Task: estimate the r2SCAN+U result for a (010)-oriented orthorhombic perovskite TbRhO3 surface (remark: may be polar).
Answer: surface energy 2.2 J/m²

Q: What does r2SCAN give for a (211)-oriented tetragonal Ti2ReB2 surface in P4/mbm?
A: The surface energy is 3.5 J/m².